Task: estimate the rev-vdW-DF2 result for a bilayer of ZrSSe (S-Zr-Se from the bottom) on HfSe2 in AbC CaB stacking (sites lettered from the bottom, anions in capitals, strained to a common lattice) (remark: not checked against measurements; sensitive to the choice of valence shells).
Answer: energy relative to AbC AbC stacking 81.07 meV per unit cell and interlayer spacing between the facing atomic planes 3.534 Å

Q: What does r2SCAN+rVV10 give for a parallel bilayer of CdI2 in AbC CaB stacking (sites lettered from the bottom, anions in capitals) (remark: not checked against measurements)?
A: The energy relative to AbC AbC stacking is 72.08 meV per unit cell and the interlayer spacing between the facing atomic planes is 4.223 Å.

Task: estimate the HSE06-D3(BJ) on r2SCAN+rVV10 geometries result for a bilayer of BiTeBr (Br-Bi-Te from the bottom) on BiTeBr (Te-Bi-Br from the bottom) in AbC BcA stacking (sites lettered from the bottom, anions in capitals) (remark: not checked against measurements; sensitive to the layer spacing, which this method didn't relax).
Answer: energy relative to AbC AbC stacking 3.47 meV per unit cell

Task: estimate the LDA result for a bilayer of HfSSe (Se-Hf-S from the bottom) on HfSSe (S-Hf-Se from the bottom) in AbC CaB stacking (sites lettered from the bottom, anions in capitals) (remark: not checked against measurements).
Answer: energy relative to AbC AbC stacking 87.63 meV per unit cell and interlayer spacing between the facing atomic planes 3.537 Å

Q: What does optB86b-vdW give for a 0°-aligned MgCl2-on-PtSe2 heterobilayer with AbC-BcA stacking order (sites lettered from the bottom, anions in capitals, strained to a common lattice) (remark: not checked against measurements; sensitive to the choice of valence shells)?
A: The energy relative to AbC AbC stacking is -0.98 meV per unit cell and the interlayer spacing between the facing atomic planes is 3.172 Å.

Task: estimate the HSE06-D3(BJ) on r2SCAN+rVV10 geometries result for SnSSe on SnSe2 with the Se plane at the interface (Se-Sn-S upward), AbC BcA stacking (sites lettered from the bottom, anions in capitals, strained to a common lattice) (remark: not checked against measurements; sensitive to the layer spacing, which this method didn't relax).
Answer: energy relative to AbC AbC stacking 24.37 meV per unit cell

Task: estimate the r2SCAN+rVV10 result for a parallel bilayer of CdI2-type CaCl2 with its upper layer shifted 5/6 of the cell's long diagonal from AbC CaB stacking (sites lettered from the bottom, anions in capitals, AbC AbC is at 1/3) (remark: not checked against measurements).
Answer: energy relative to AbC AbC stacking 36.86 meV per unit cell and interlayer spacing between the facing atomic planes 3.419 Å